DFT results

crystal, symmetry, case, method, remark, result
1T-SnSe₂, "P3̄m1, No. 164", Se-site vacancy (V_Se), DD-RSH-CAM, further charges may be stable, transition level ε(0/+2) measured from the VBM 0.99 eV; transition level ε(0/+2) measured down from the CBM 0.46 eV
cubic Sc2O3, Ia-3, O vacancy, r²SCAN, -, transition level ε(+1/+2) measured from the VBM 2.65 eV; transition level ε(0/+1) measured from the VBM 3.48 eV; transition level ε(-1/0) measured from the VBM 4.54 eV